{"compound": "GaSb", "space_group": "F-43m, cubic", "system": "lattice Sb atom given an initial recoil energy, E_recoil = 13.1 eV, single run, T = 0 K, N = 144 atoms, CN = 4 (Ga), PKA direction [0.75 0.4 1], 54° off the PKA→Ga bond vector, impact parameter b = 1.4 Å to Sb 4.1 Å ahead", "method": "r2SCAN molecular dynamics", "potential energy relative to the perfect crystal at 859.19 fs [eV]": 6.09, "potential energy relative to the perfect crystal at 1294.19 fs [eV]": 5.40}
{"compound": "GaP", "space_group": "F-43m, cubic", "system": "lattice P atom given an initial recoil energy, PKA bonded to 4 Ga, 144-atom supercell, T = 0 K, recoil about 3° off [-1-1-1] and 3° from the direction to a bonded neighbor, impact parameter 0.1 Å with the Ga atom 2.4 Å ahead, single trajectory at a PKA energy of 14.3 eV", "method": "r2SCAN molecular dynamics", "remark": "the pseudopotentials are a few % off in the closest collision", "potential energy relative to the perfect crystal at 433.7 fs [eV]": 9.78, "potential energy relative to the perfect crystal at 651.13 fs [eV]": 9.29}
{"compound": "GaInAs2", "system": "lattice In atom given an initial recoil energy, ZB with CuAu ordering, 4 As nearest neighbours, 144-atom cell, 0 K, PKA direction [-0.48 -0.73 1], 14° off the nearest-neighbour bond, straight-line miss distance 0.6 Å at the As atom 2.5 Å ahead, single run at 10.9 eV", "method": "r2SCAN molecular dynamics", "potential energy relative to the perfect crystal at 7.85 fs [eV]": 0.65, "potential energy relative to the perfect crystal at 10.56 fs [eV]": 1.26, "potential energy relative to the perfect crystal at 16.32 fs [eV]": 3.15, "potential energy relative to the perfect crystal at 23.13 fs [eV]": 4.84, "potential energy relative to the perfect crystal at 34.17 fs [eV]": 3.17, "potential energy relative to the perfect crystal at 50.65 fs [eV]": 3.09}
{"compound": "HfO2", "system": "lattice O atom given an initial recoil energy, monoclinic baddeleyite, a < b < c, β = 99°, 3-fold coordinated by Hf, 192-atom cell at 0 K, recoil about 3° off [-100] and 59° from the nearest bond direction, path passing 1.0 Å from the Hf atom 3.4 Å ahead, single trajectory at 42.8 eV recoil energy", "method": "r2SCAN molecular dynamics", "remark": "the pseudopotentials are a few % off in the closest collision", "potential energy relative to the perfect crystal at 2.48 fs [eV]": 2.35, "potential energy relative to the perfect crystal at 3.98 fs [eV]": 5.46, "potential energy relative to the perfect crystal at 5.53 fs [eV]": 8.95, "potential energy relative to the perfect crystal at 8.27 fs [eV]": 12.58, "potential energy relative to the perfect crystal at 12.55 fs [eV]": 31.45, "potential energy relative to the perfect crystal at 18.43 fs [eV]": 17.36}
{"compound": "WS2", "system": "lattice S atom given an initial recoil energy, 2H, 3-fold W-coordinated, 150 atoms at 0 K, r2SCAN+rVV10 cell, knock-on direction ~3° off [0001], 47° off a bond direction, 0.2 Å miss distance to the S atom 3.1 Å downstream, E_PKA = 35.7 eV, one trajectory", "method": "RPBE on r2SCAN geometries", "remark": "not checked against measurements; may be off, as a trajectory didn't conserve energy well", "trajectory's peak potential energy above that of the defect-free crystal [eV]": 29.01}
{"compound": "GaN", "space_group": "P6_3mc, hexagonal", "system": "lattice N atom given an initial recoil energy, wurtzite, PKA bonded to 4 Ga, 192-atom supercell at 0 K, launched away from a bonded neighbor about 3° off that bond axis, 68° from the direction to a bonded neighbor, 107° from the c axis, impact parameter 1.4 Å with the N atom 4.3 Å ahead, single trajectory at a PKA energy of 17.2 eV", "method": "HSE06 on r2SCAN geometries", "remark": "not checked against measurements", "trajectory's peak potential energy above that of the defect-free crystal [eV]": 14.11}
{"compound": "Si2N2O", "system": "lattice Si atom given an initial recoil energy, sinoite structure with axes ordered c < b < a, struck atom with 3 N and 1 O neighbours, 200-atom supercell at 0 K, kicked along [-0.32 1 -0.84], 36° from pointing at a bonded neighbour, on a path that misses the O atom 3.6 Å ahead by 1.0 Å, one trajectory after a 61.6 eV recoil", "method": "r2SCAN molecular dynamics", "potential energy relative to the perfect crystal at 3.29 fs [eV]": 9.23, "potential energy relative to the perfect crystal at 4.99 fs [eV]": 14.51, "potential energy relative to the perfect crystal at 7.5 fs [eV]": 14.51, "potential energy relative to the perfect crystal at 10.95 fs [eV]": 19.41, "potential energy relative to the perfect crystal at 16.13 fs [eV]": 24.96, "potential energy relative to the perfect crystal at 25.22 fs [eV]": 32.72}
{"compound": "BN", "space_group": "F-43m, cubic", "system": "lattice N atom given an initial recoil energy, primary knock-on atom with 4 bonds to B, given 29.7 eV of kinetic energy roughly 3° from [110], 33° from head-on with a bonded neighbor, aimed 0.1 Å wide of the N atom 2.5 Å ahead, one 184-atom simulation at 0 K", "method": "PBEsol on r2SCAN geometries", "remark": "not checked against measurements", "trajectory's peak potential energy above that of the defect-free crystal [eV]": 22.92}
{"compound": "AlSb", "space_group": "F-43m, cubic", "system": "lattice Al atom given an initial recoil energy, E_recoil = 7.57 eV, single run, T = 0 K, N = 144 atoms, CN = 4 (Sb), PKA direction [0.34 0.92 -1], 49° off the PKA→Sb bond vector, impact parameter b = 1.1 Å to Al 4.2 Å ahead", "method": "r2SCAN", "remark": "not checked against measurements", "trajectory's peak potential energy above that of the defect-free crystal [eV]": 6.61}